Calculated properties

SnS, sheet, on the lattice of SnSe by GGA-PBE → average nearest-neighbor distance 2.579 Å, height difference Δz between the highest and lowest atoms 2.762 Å, mean distance between the sulfur site and the 5 closest atoms 2.992 Å
TaNbCN in Amm2, started as Pm by PET-OMAD-S (machine-learned potential) → enthalpy of formation -0.93 eV atom⁻¹
tetragonal Cs₂Ge₂Cl₃Br₃ in P4mm, #99 by HSE06@PBE → calculated band-gap energy 1.03 eV
rhombohedral Ni₃CuAl₄ in R3̄m, #166 by EAM (force field) → volume 13.4 A^3/atom
zinc-blende ZnSe in F-43m, +2% biaxial strain in the (001) plane by HSE06@PBE → calculated band-gap energy 2.19 eV [measured: ZnSe (F-43m): band gap = 2.7 eV (p-type)]
tetragonal Pb₂AlNbO₆ in P4/mmm, #123, +1% biaxial strain in the (001) plane by GGA-PBE (remark: without LO-TO splitting) → highest Γ-point phonon frequency 701 cm⁻¹
AgCrSe2 in R3m, no spin by DFT-LDA (remark: doubtful: it includes the strain energy of another functional's geometry) → total energy with respect to the ferromagnetically initialized calculation 596.2 meV per Cr atom
tetragonal Sr₂HfSnO₆ in P4/m, #83 by PW91 → effective mass of electrons 0.44 m0